DFT results

| Crystal | Symmetry | Case | Functional | Remark | Theoretical smallest direct gap [eV] |
|---|---|---|---|---|---|
| trigonal Zr2HfS3Se3 | #156 | - | rev-vdW-DF2 | - | 1.171 |
| hexagonal AlBNP | #187 | - | r2SCAN0 | doubtful: the k-mesh, or the interpolation on it, may be too coarse | 2.058 |
| Zr3HfO8 | Pmm2 | - | PBEsol | - | 4.154 |
| orthorhombic ordered In0.5Ga0.5P0.5As0.5 | #31 | - | PBE0@PBE | - | 1.561 |
| tetragonal SiS2 | #122 | +1.5% biaxial strain in the (001) plane, other dimensions held | GW (G0W0 from PBE) | - | 4.332 |
| rhombohedral ordered AlAs0.5Sb0.5 | #160 | - | HSE06@PBE | - | 0.947 |
| rhombohedral Ca3SbPO8 | #160 | - | PBEsol+D3(BJ) | - | 3.199 |
| rhombohedral In3ScO6 | #146 | on the lattice of In3GaO6 | LDA | - | 2.483 |